α-cristobalite SiO$_2$(101) with 4.9 Q³ silanols/nm², C atom (in C9H27N3Sn; bonded to 3 H and N; one of 6 alike) of reacted Sn(iPr)(NMe2)3 (turned into C9H27N3Sn (with H2 from the slab, on O)), 0.61 nm⁻² coverage
functional: HSE06 ΔSCF on r2SCAN+rVV10 geometries
remark: not checked against measurements; other products may be lower
core-level C 1s binding-energy shift (relative to C bonded to 3 H and N in gaseous Sn(iPr)(NMe2)3): 0.99 eV

the aqueous reaction HOCl + SiH(GeH3)3 → HCl + SiH(GeH3)2(OGeH3), undissociated molecules at 1 mol/L in pure water, no explicit solvent
functional: DLPNO-CCSD(T)/CBS//B3LYP-D4 plus ωB97M-V/SMD solvation
remark: checked against only a few measurements
free energy of reaction ΔG$_r$ (T = 25 °C): -323.9 kJ/mol

4H-SiC [P63mc], B on Si's site next to vanadium (V, which isn't a vacancy) on Si's site, 4H polytype, charge 0, on the Si site with 4 C at 1.89 to 1.90 Å and the Si site with 4 C at 1.88 to 1.89 Å, atom: V with 4 C at 1.90 to 1.96 Å, part of the defect
functional: r2SCAN
ground-state Bader charge of V: 1.63 e

ZB GaAs, gallium–gallium defect pair (Ga$_\text{As}$–Ga$_\text{As}$), charge +1, spin 1/2, about Cs symmetry, nucleus: Ga with 2 As at 2.42 Å and 2 Ga at 2.43 to 2.63 Å, 2.63 Å from the atom with the most spin
functional: r2SCAN on HSE06 geometries
remark: the ground state is unsure
N↑ − N↓ in the atom's Voronoi cell: 0.002 electrons